Crystal	Method	Remark	Result
K (110) coating on TiN (110)	r²SCAN+rVV10	-	W_sep 1.02 J/m^2; work of adhesion (lesser of the work of separation and twice the metal surface energy) 0.26 J/m^2; contact angle (CA) 0 °; interface spacing 2.45 angstrom
Cmcm ScGe2(010) on Fm-3m Co2MnSi(110)	r²SCAN+rVV10	-	W_sep 3.37 J/m^2; shortest film–substrate distance 2.41 angstrom; contact potential difference Φ(ScGe2) − Φ(Co2MnSi) 0.37 eV
HfH2 (101) (I4/mmm) covered by HfSiS (001) (P4/nmm)	r²SCAN+rVV10	-	W_sep 1.03 J/m^2; shortest film–substrate distance 2.39 angstrom; contact potential difference Φ(HfSiS) − Φ(HfH2) 0.95 eV
Au (100) (Fm-3m) covered by TiC (100) (Fm-3m)	r²SCAN+rVV10	-	W_sep 1.95 J/m^2; shortest film–substrate distance 2.21 angstrom; contact potential difference Φ(TiC) − Φ(Au) -0.49 eV
Co2B (110) (I4/mcm) covered by PtSi (100) (Pnma)	r²SCAN+rVV10	-	W_sep 4.74 J/m^2; shortest film–substrate distance 2.20 angstrom; contact potential difference Φ(PtSi) − Φ(Co2B) -0.05 eV
AgMg (110) coating on NbB (010)	r²SCAN+rVV10	-	W_sep 2.57 J/m^2; work of adhesion (lesser of the work of separation and twice the metal surface energy) 2.18 J/m^2; contact angle (CA) 0 °; interface spacing 2.32 angstrom
Fm-3m LaSb(100) on F-43m BeTe(100)	r²SCAN+rVV10	this method failed a lab check: work of separation	W_sep 0.76 J/m^2
Ag2GeO3 (011) (P2_12_12_1) covered by RbI (110) (Fm-3m)	r²SCAN+rVV10	-	W_sep 0.79 J/m^2; shortest film–substrate distance 2.62 angstrom; interfacial dipole -1.02 eV